Simulation summary

Formula, Space group, Case, Theory, Remark, Result
CrNi₆Sb, P4/mmm, "manganese atom occupying a nickel lattice site (next to 2 Cr, 8 Ni and 2 Sb), sublattice concentration 1/24", r2SCAN, -, lattice parameter a 3.648 Å; unit cell dimension c 7.227 Å; average of the 12 shortest interatomic distances from the doping site 2.599 Å; relative change in volume per atom 2.106 %
WRuNi₂, I4̄m2, -, HSE03, -, calculated band gap E_g 0.00 eV
Pb2Sn2Se3Te, Pmmm, "neutral Te vacancy, 32-atom cell", CAM-B3LYP, -, calculated electronic gap between occupied and empty levels 0.000 eV
CsCl-type IrAl, -, "lithium atom occupying an aluminum lattice site, sublattice concentration 1/16", PBEsol, -, density of states within about 0.4 eV of the Fermi energy 0.128 states/eV per atom
anti-ThCr2Si2-type La₂BiO₂, -, -, r2SCAN, -, density of states within about 0.4 eV of the Fermi energy 0.166 states/eV per atom
Hf₃IrAl₃Si₂, P31m, "germanium atom occupying a silicon lattice site, sublattice concentration 1/6", vdW-DF3-opt2, -, density of states within about 0.4 eV of the Fermi energy 0.576 states/eV per atom
(100) Cd₄ZnSeTe₄ surface, I4̄m2, t_film = 4.5 Å, PBEsol, -, ionization potential (IP) 5.35 eV
VPt3S4Se4, Pm, -, r2SCAN, doubtful: it includes the strain energy of another functional's geometry, formation energy from the elements -0.54 eV atom⁻¹
TaNbMo2C3, R3m, "neutral C vacancy (next to 3 Mo and 3 Nb), 28-atom cell, from the pure elements", MACE-MPA-0 (machine-learned potential), -, E_form -0.48 eV
InAl₂As₃, P1, "neutral aluminum-on-indium antisite defect (site 2 of 2), supercell of 24 atoms", optPBE-vdW, -, calculated largest energy gap near the Fermi level 1.082 eV; calculated electronic gap between occupied and empty levels 1.082 eV
Ti₅TaAl₂C₄, P3̄m1, "neutral titanium vacancy (site 1 of 3), supercell of 48 atoms", HSE03, -, density of states within about 0.4 eV of the Fermi energy 0.304 states/eV per atom
La2YP2, P4/mbm, -, PBEsol, -, density of states within about 0.4 eV of the Fermi energy 0.781 states/eV per atom
(101̄0) ScNi₃Ga₂ surface, P6₃/mmc, t_film = 10.5 Å, r2SCAN+rVV10, -, vacuum work function 4.58 eV
LiH₂N, C2/c, "two-dimensional (2D) nanosheet, 1-layer-thick film", optB88-vdW, -, electron band mass 0.61 m_e
(100) HfWS₄ surface, P2₁, t_film = 11.3 Å, PBEsol, -, E_vac − E_CBM 4.88 eV
W2Ir3Zn, P4/mmm, "neutral Ir vacancy (next to 4 Ir, 4 W and 4 Zn), 24-atom cell, from the pure elements", HSE06, doubtful: it includes the strain energy of another functional's geometry, E_form 2.72 eV
Hf₃CSb, Cmcm, "boron atom occupying a carbon lattice site, sublattice concentration 1/6", rMS-RPBEl, -, density of states within about 0.4 eV of the Fermi energy 0.421 states/eV per atom
Li₂HgBr₄, I4̄, -, PBEsol0, -, calculated band gap E_g 4.37 eV
Fe₅Sn, P3̄m1, "neutral tin-on-iron antisite defect (next to 8 Fe and 3 Sn), supercell of 36 atoms", HSEsol, -, density of states within about 0.4 eV of the Fermi energy 0.281 states/eV per atom; spin polarisation of the electronic states near the Fermi level -19.94 %; highest spin magnetic moment among all atomic sites 3.001 Bohr magnetons
NaScTi₂O₆, R3, -, MACE-MPA-0 (machine-learned potential), -, atomic volume 11.3 Å³ per atom
Zr₃Fe₂Si₃, Cmcm, "tin atom occupying a silicon lattice site (next to 2 Fe and 7 Zr), sublattice concentration 1/18", LDA, doubtful: it includes the strain energy of another functional's geometry, energy of substitution 1.24 eV
ScZr₈, I4/mmm, -, MACE-MPA-0 (machine-learned potential), -, G_VRH 24.70 GPa; aggregate Young's modulus Y (VRH) 67.01 GPa; elastic stiffness constant C11 127.5 GPa; elastic stiffness constant C12 34.92 GPa; elastic stiffness constant C13 71.60 GPa; elastic stiffness constant C33 89.76 GPa
CsKCdPbO4, P2/m, -, PBEsol, -, electron band mass 0.34 m_e
BeAcGeH, P3m1, "neutral germanium vacancy, pure-element reservoirs, 36-atom supercell", SevenNet-l3i5 (machine-learned potential), -, E_form 1.89 eV